At the PBEsol ΔSCF on r2SCAN+rVV10 geometries level, a Zr atom (in C9H17N2Zr; bonded to 2 N and 5 C, and to 2 O of the surface) of the adsorbed product of the step O-H* + ZrCp(NMe2)3 → O-Zr(C5H5)(NMe2)2* + HNMe2 on hydroxylated (-111) facet of m-HfO2 bearing 2.3 terminal and 2.3 bridging OH groups plus 2.3 adsorbed H2O per nm² (coverage 0.76 per nm²) (remark: not checked against measurements; the product may have lower forms; less sure for a transition metal in a compound) shows a core-level Zr 3d5/2 binding-energy shift (relative to Zr bonded to 3 N and 5 C in gaseous ZrCp(NMe2)3) of -0.04 eV.